DFT results

Within r²SCAN, Mg_{Na} (site 1 of 2) in weberite-type Na2Te2O7 (1 in every 8 substituted) is found to have a substitution energy of -1.37 eV.